- Ca$_6$MgAl(1 0 1) slab (I4/mmm, tetragonal), outermost layer Ca, subsurface Mg: r2SCAN meta-GGA workfunction 3.0 eV